First-principles data

With DFT-r2SCAN, we obtain for Mg2Pt2Pb in P4/mbm a heat of formation of -0.59 eV per atom.

With DFT-PBE, we obtain for WMoReC3 in R3 a heat of formation of -0.07 eV per atom.

With DFT-r2SCAN, we obtain for Hf5NiSb3 in P63/mcm a heat of formation of -0.58 eV per atom.

With DFT-r2SCAN, we obtain for 2H-AuAlO2 in P63/mmc a heat of formation of -2.06 eV per atom.